DFT results

BaSnN2 (P212121), no spin; DFT-r2SCAN; formation energy -0.4 eV per atom
BiCd2NaSe4 (P-3m1); DFT-r2SCAN; density 5.71 g/cm³; energy above competing phases 40 meV/atom; cohesive energy 2.72 eV/atom